Calculated properties

With DFT (r2SCAN), we obtain for carbon incorporated on the nitrogen sublattice (CN) in Al$_{2}$NP (P$\bar{4}$m2) (substituted fraction x = 1/8) a D(E) averaged from about 0.4 eV below to about 0.4 eV above E$_{F}$ of 0.184 states/eV per atom.